First-principles data

At the GGA-PBEsol level, Ga₂MnSi [Fm3̄m, #225] (remark: not the ground state) shows an atomic volume of 15.2 Å3/atom.